DFT results

LaMn2SiN (Cmcm) was studied in r2SCAN (remark: not the ground state), where its electronic density of states near the Fermi level (within about 0.2 eV) equals 0.768 states/eV per atom, its degree of spin polarisation around E$_{F}$ equals 30.19 % and its largest atomic spin magnetic moment equals 2.359 Bohr magnetons. Within r2SCAN+D3(BJ), a 2D form of TiMo$_{2}$S$_{5}$Se (Cm, #8) (1L) is found to have a cleaving energy of 0.46 J m⁻².